bare Mo(110), N atom (bonded to C and N, and to Mo of the surface) of intact adsorbed 1,2,4-triazole, coverage 0.89 per nm² by r2SCAN on r2SCAN+rVV10 geometries -> Bader charge on N in the ground state -0.82 e, final-state partial charge on N from Bader analysis, including the charge of the core hole -0.85 e, ΔN_Bader of the adsorbate (core-hole state minus ground state, overestimates charge transfer) 0.79
a-Si3N4 with 4.3 NH2/nm² and 4.3 NH/nm², surface N atom (bonded to 3 Si, and to W of the adsorbate; 1.5 Å below the adsorbate-free surface's top heavy atom) beside intact adsorbed WF6, at a coverage of 0.86/nm² by r2SCAN on r2SCAN+rVV10 geometries (remark: one small patch, and a learned potential made the glass; the surface is metastable, as it has a lower form; partly dissociated, with a bond stretched by over 18%) -> Bader charge on N in the ground state -2.07 e, final-state partial charge on N from Bader analysis, including the charge of the core hole -1.64 e
hydroxylated (-111) surface of monoclinic ZrO2 with 4.5 bridging OH groups per nm², N atom (bonded to 2 H and C, and to Zr of the surface; donating an H bond to O) of intact adsorbed aniline, at a coverage of 0.75/nm² by r2SCAN on r2SCAN+rVV10 geometries (remark: a bond of the surface opens) -> Bader charge on N in the ground state -1.34 e, final-state partial charge on N from Bader analysis, including the charge of the core hole -1.30 e, ΔN_Bader of the adsorbate (core-hole state minus ground state, overestimates charge transfer) 0.19
GaN, arsenic-for-nitrogen substitution neighboring a fluorine-for-nitrogen substitution (As_N–F_N), charge state 0 by DFT-r2SCAN -> average net Bader charge of 3 nitrogen atoms at a distance of 4.4 Å from the defect centre -1.60 e
wurtzite AlN in P63mc, vacancy of N next to interstitial H, charge 0, atom: N with 4 Al at 1.89 to 1.92 Å, 3.0 Å from the defect by DFT-r2SCAN -> ground-state Bader charge of N -2.40 e, Δq_Bader(N) relative to the pristine bulk 0.00 e
α-cristobalite SiO2(101) with 4.9 single silanols per nm², N atom (in C7H13N2Zr; bonded to 2 H and Zr; accepting an H bond from O) of the adsorbed product of the step O-Zr(C5H5)(NMe2)2* + NH3 → O-Zr(C5H5)(NH2)(NMe2)* + HNMe2 (earlier: ZrCp(NMe2)3 binds at O-H and loses NMe2 as HNMe2), coverage 0.61 per nm² by r2SCAN on r2SCAN+rVV10 geometries (remark: the product may have lower forms) -> Bader charge on N in the ground state -1.42 e, final-state partial charge on N from Bader analysis, including the charge of the core hole -1.30 e, ΔN_Bader of the adsorbate (core-hole state minus ground state, overestimates charge transfer) 0.15
Cl–Si(100)(2×1) with one Si–Cl bond per dimer atom, N atom (bonded to H and 2 C) of intact adsorbed imidazole, at a coverage of 0.85/nm² by r2SCAN on r2SCAN+rVV10 geometries (remark: a bond of the surface opens) -> Bader charge on N in the ground state -1.37 e
cubic NiAl in Pm-3m, nitrogen in an interstitial position (N_i), a further low-energy site, N surrounded by 2 Al and 4 Ni, offset 1.43 Å from the closest undisplaced Al position by DFT-r2SCAN -> N Bader charge -1.83 e, nitrogen atomic volume V from Bader partitioning 10.2 Å³
4H-SiC in P63mc, carbon antisite on the silicon site neighboring a nitrogen-for-carbon substitution (C_Si–N_C), 4H polytype, charge +1, on the Si site with 4 C at 1.88 to 1.89 Å and the C site with 4 Si at 1.88 to 1.90 Å, atom: N with 3 Si at 1.78 Å, part of the defect by DFT-r2SCAN -> ground-state Bader charge of N -2.24 e
H/Ru(0001) (1 ML, fcc hollow), N atom (bonded to 2 C and Hf; N-C 1.45 Å, N-Hf 2.05 Å; one of 2 alike) of intact adsorbed Hf(NMe2)4, at a coverage of 0.99/nm² by r2SCAN on r2SCAN+rVV10 geometries (remark: partly dissociated, with a bond stretched by over 18%; a bond of the surface opens) -> Bader charge on N in the ground state -1.27 e
amorphous Al2O3 with 7.2 F per nm², N atom (bonded to 3 Si, and to Al of the surface) of intact adsorbed trisilylamine, coverage 0.90 per nm² by r2SCAN on r2SCAN+rVV10 geometries (remark: one small patch, and a learned potential made the glass; the surface is metastable, as it has a lower form) -> Bader charge on N in the ground state -2.34 e, final-state partial charge on N from Bader analysis, including the charge of the core hole -1.76 e, ΔN_Bader of the adsorbate (core-hole state minus ground state, overestimates charge transfer) 0.12
orthorhombic TiSi in Pnma, nitrogen in an interstitial position (N_i), energetically preferred site, N with 4 Ti and 2 Si neighbors by DFT-r2SCAN -> N Bader charge -1.82 e, nitrogen atomic volume V from Bader partitioning 10.6 Å³
bare TiN(100), N atom (bonded to 2 C and Si, and to Ti of the surface; one of 2 alike) of intact adsorbed SiMe2(NMe2)2, coverage 0.86 per nm² by r2SCAN on r2SCAN+rVV10 geometries -> Bader charge on N in the ground state -1.47 e
bare monoclinic HfO2(-111), N atom (bonded to 2 C and Hf; one of 2 alike) of intact adsorbed Hf(NEtMe)4, coverage 0.76 per nm² by r2SCAN on r2SCAN+rVV10 geometries -> Bader charge on N in the ground state -1.27 e, final-state partial charge on N from Bader analysis, including the charge of the core hole -1.20 e, ΔN_Bader of the adsorbate (core-hole state minus ground state, overestimates charge transfer) 0.18, difference between the highest and lowest initial-state N 1s shifts of like atoms 0.35 eV
InGaZnO4 (amorphous, 6.9 surface OH per nm²), N atom (bonded to 2 C and Ti; accepting an H bond from O; one of 3 alike) of intact adsorbed Ti(NMe2)4, at a coverage of 0.86/nm² by r2SCAN on r2SCAN+rVV10 geometries (remark: one small patch, and a learned potential made the glass; the surface is metastable, as it has a lower form) -> Bader charge on N in the ground state -1.25 e, final-state partial charge on N from Bader analysis, including the charge of the core hole -1.19 e, ΔN_Bader of the adsorbate (core-hole state minus ground state, overestimates charge transfer) 0.15, difference between the highest and lowest initial-state N 1s shifts of like atoms 0.39 eV
sinoite (Si2N2O), carbon-for-nitrogen substitution neighboring hydrogen in an interstitial position (C_N–H_i), charge state 0 by DFT-r2SCAN -> average net Bader charge of 2 nitrogen atoms at a distance of 3.1 Å from the defect centre -2.31 e, average net Bader charge of 2 nitrogen atoms at a distance of 3.3 Å from the defect centre -2.31 e, Bader charge of one O atom 3.3 Å from the defect center -1.64 e, Bader charge of one Si atom 4.2 Å from the defect center 3.12 e, Bader charge of one Si atom 4.5 Å from the defect center 3.13 e